compound	symmetry	system	theory	remark	result
TlCaSbBr6	P312	-	PET-OMAD-S (machine-learned potential)	-	c44 6.40 GPa; polycrystalline Poisson's ratio ν (Hill average) 0.351; longitudinal wave speed cL in a polycrystal 2.218 km s⁻¹; polycrystalline shear wave velocity 1.064 km s⁻¹; Debye temperature derived from elastic moduli 108.0 K
monoclinic NiN₄H₆O₄	C2/m, #12	at a pressure of 4 GPa	DFT-r2SCAN	doubtful	directionally averaged hole effective mass (harmonic mean) 6.868 m0